Crystal & Space group & Theory & Result \\
\hline
Ni3PdAl4 & P4/mmm & DFT-r2SCAN & Ni–Al nearest-neighbor distance 2.49 Å; Pd–Al nearest-neighbor distance 2.56 Å \\
Pd3Cu2Zn & P-3m1 & DFT-r2SCAN & Pd–Cu nearest-neighbor distance 2.57 Å; Pd–Zn nearest-neighbor distance 2.59 Å \\